Computed values

With EAM (force field), we obtain for hcp Ru [P63/mmc] (+1% biaxial strain in the (0001) plane) (remark: without LO-TO splitting) a highest zone-center phonon frequency of 334 cm⁻¹.
Calculations on MoZn3 [Pm-3m, #221] with PET-OMat-S (machine-learned potential) yield a lowest optical phonon at the zone centre (negative if imaginary) of 156.0 cm⁻¹.